Computed values

GeTe in R3m, rhombohedral, polar rhombohedral phase, (0001)[-12-10] shear, remaining stresses relaxed by DFT-r2SCAN => volumetric strain at a shear strain of 1.4% 0.0 %, volumetric strain at a shear strain of 3.5% 0.3 %, volumetric strain at a shear strain of 4.4% 0.4 %, volumetric strain at a shear strain of 5.2% 0.5 %, volumetric strain at a shear strain of 5.7% 0.4 %
GaSb in F-43m, cubic, sheared along [110] on (001), cell otherwise free to relax by DFT-r2SCAN => volumetric strain at a shear strain of 1.4% 0.0 %, volumetric strain at a shear strain of 3.5% 0.0 %, volumetric strain at a shear strain of 7% 0.1 %, volumetric strain at a shear strain of 10.5% 0.2 %, volumetric strain at a shear strain of 14% 0.4 %, volumetric strain at a shear strain of 17.5% 0.5 %
W in Im-3m, cubic, ordered alloy formed by replacing 1 out of every 16 W atoms with Ga, W$_{15}$Ga cell in Pm-3m, no net charge, uniaxial-stress tension in [100], other stress components zero by DFT-r2SCAN => volume change at 15% tensile strain 4.3 %, volume change at 17.5% tensile strain 4.3 %
CrSi$_{2}$ in P6$_{2}$22, hexagonal, C40-type, [10-10] tensile loading, transverse and shear stresses relaxed by DFT-r2SCAN => volume change at 15% tensile strain 9.2 %, volume change at 16.2% tensile strain 9.9 %, volume change at 17.5% tensile strain 10.5 %
CoAl in Pm-3m, cubic, isotropic in-plane tensile strain, (110) orientation, out-of-plane lattice spacing optimized by DFT-r2SCAN (remark: run without spin, though a magnetic state lies lower at the highest stress) => dilatation (V − V$_{0}$)/V$_{0}$ at ε$_{biaxial}$ = 0.8% 1.2 %, dilatation (V − V$_{0}$)/V$_{0}$ at ε$_{biaxial}$ = 2% 3.0 %, dilatation (V − V$_{0}$)/V$_{0}$ at ε$_{biaxial}$ = 4% 5.9 %, dilatation (V − V$_{0}$)/V$_{0}$ at ε$_{biaxial}$ = 6% 8.8 %, dilatation (V − V$_{0}$)/V$_{0}$ at ε$_{biaxial}$ = 8% 11.6 %, dilatation (V − V$_{0}$)/V$_{0}$ at ε$_{biaxial}$ = 10% 14.2 %
Ru in P63/mmc, ordered alloy with Te on 1 of 16 Ru sites, neutral Ru15Te cell of symmetry P-6m2, in tension along [0001], other stresses relaxed by DFT-r2SCAN (remark: run without spin, though a magnetic state lies lower at the highest stress) => volume change at 1% tensile strain 0.5 %, volume change at 2.5% tensile strain 1.3 %, volume change at 5% tensile strain 2.8 %, volume change at 7.5% tensile strain 4.4 %, volume change at 8.8% tensile strain 5.2 %, volume change at 10% tensile strain 6.1 %
GaN in P6$_{3}$mc, hexagonal, ordered alloy formed by replacing 1 out of every 8 Ga atoms with Sc, B4 parent lattice, cell formula Ga$_{7}$ScN$_{8}$, cell symmetry P3m1, total charge 0, tensile axis [0001], uniaxial stress conditions by DFT-r2SCAN => volume change at 1% tensile strain 0.5 %, volume change at 2.5% tensile strain 1.4 %, volume change at 5% tensile strain 2.9 %, volume change at 7.5% tensile strain 4.5 %, volume change at 10% tensile strain 6.3 %, volume change at 12.5% tensile strain 8.4 %